Calculated properties

## Br6 Mg1 Th1 (P3̄1m)
BEEF-vdW results
compression modulus: 10 GPa

## LuSnSbO6 (P312)
DFT (PBEsol) results
G_VRH: 77.59 GPa
polycrystalline Young's modulus (Hill): 199.6 GPa
c11: 297.7 GPa
c12: 137.1 GPa
c13: 105.5 GPa

## Al2 Ga2 N5 Sc1 (R3m), +1% biaxial strain in the (0001) plane, other dimensions held
hybrid DFT (HSE06) results
calculated min. direct gap: 3.666 eV
energy relative to the unstrained structure: 3.297 meV per atom
average in-plane normal stress (+ tensile, − compressive): 4.474 GPa

## HfSe3 (P21/m)
r²SCAN+D3(BJ) results
wavenumber of the lowest-lying optical phonon at the Brillouin zone centre (negative if imaginary): 49.41 cm^-1

## Cl6 Rb1 Re1 (R3̄), +1% biaxial strain in the (10-10) plane
DFT (PBEsol) results
remark: without LO-TO splitting
highest optical phonon frequency at Γ: 373 cm^-1

## Mo1 S2 Se2 V1 (P3m1)
r²SCAN+D3(BJ) results
length of lattice vector a: 3.240 angstrom
lattice parameter c: 12.51 angstrom
crystal density: 5.390 g/cm^3
average nearest-neighbour interatomic distance: 2.421 angstrom
minimum first-shell coordination distance d_min of Se: 2.485 angstrom
maximum distance from Se to its first-shell neighbors: 2.521 angstrom

## w-BN (P6₃mc), +2.25% shear strain between [11-20] and [1-100]
DFT (r2SCAN) results
energy relative to the unstrained structure: 3.920 meV per atom
shearing stress: 9.467 GPa

## Al2 Hf1 Rh6 Sc3 (Immm)
DFT (PBEsol) results
Al–neighbour distance averaged over the 8 closest atoms: 2.708 angstrom

## Ag2ZnSnS3Se (Cm)
evGW0@r²SCAN results
calculated E_g: 1.16 eV

## Cd3 Se1 Te5 Zn3 (P3m1)
Stillinger-Weber (force field) results
compression modulus: 51 GPa

## Y2MgAl (P4/mmm)
hybrid DFT (HSE06) results
heat of formation: -0.35 eV atom⁻¹

## La3 O1 Y1 (Pm3̄m)
SevenNet-l3i5 (machine-learned potential) results
heat of formation: -1.11 eV atom⁻¹

## As4 Be1 Mg1 Sn2 (I4̄2m)
PET-OMAD-S (machine-learned potential) results
compression modulus: 56 GPa

## Al1 H5 K2 (P4/mmm)
BLYP results
calculated E_g: 2.52 eV

## Ba1 N2 Sr4 Te2 (C2/m)
PBEsol+D3 results
remark: doubtful: it relaxed to a cell whose proportions differ from the given one's by over 8%
electron band mass: 0.21 m₀

## C1 Hf1 N3 Ti3 (Pm3̄m)
r²SCAN-L results
electronic density of states near the Fermi level (within about 0.2 eV): 0.368 states/eV per atom